Calculated properties

AgIn2AsS2 [I-4m2] was studied in Slack's formula on r²SCAN+rVV10's elastic constants, where its κ_lat at room temperature from Slack's equation equals 1.1 W/m·K.
Within r²SCAN+rVV10, the HgIn₂S₄(100) surface [Fd3̄m] is found to have a surface energy γ of 0.56 J m-2.
the CaN₃Ta₂(112̄0) surface [P6₃/mcm] was studied in r²SCAN, where its surface energy γ equals 1.85 J m-2.
Er₃S₆Sc [P2₁/m] was studied in a photodiode's simulation (drift-diffusion, with HSE06's gap and AMSET on r²SCAN's bands), where its bandwidth (BW) as a photodiode equals 11.92 GHz, its bandwidth-efficiency product equals 11.30 GHz and its J_sat equals 2917.9 A/cm².
Within r²SCAN, MnPd2 [Pnma] is found to have a density of 9.98 g/cc, a formation energy with respect to competing phases of -14 meV/atom, a cohesive energy per atom of 4.26 eV per atom and a density of states at the Fermi energy of 0.20 per eV per atom.
Al₂B₆Sc [P6/mmm] was studied in r²SCAN, where its rigidity modulus equals 149 GPa and its elastic modulus (E) equals 358 GPa.
Al₂Ba₃P₄ [Pnma] was studied in r²SCAN, where its bulk elastic modulus equals 45 GPa.
O₅Sn₂W [P2₁/c] was studied in HSE06, where its calculated minimum direct band gap equals 2.90 eV.
AgAs₃ [R3̄m] was studied in PBEsol, where its square-wire resistivity ρ (w = 8 nm, T = 300 K) equals 29.7 micro-ohm cm.
Within r²SCAN+rVV10, AsFSrZn [P4/nmm] is found to have a V/N of 18.8 Å³ per atom.
Bi₈La₁₀O₂₇ [P1] was studied in r²SCAN, where its high-frequency dielectric constant ε_∞ (r2SCAN) equals 4.53.
Within r²SCAN, GaN₂Sc₃ [P6₃/mmc] is found to have an energy width of the hyperbolic regime of 0.55 eV, a metric chroma (C*) of 15, a L* of 73, an a* value of 6, a b* component in CIE L*a*b* color space of 14 and a minimum ħω_p over polarizations of 1.31 eV.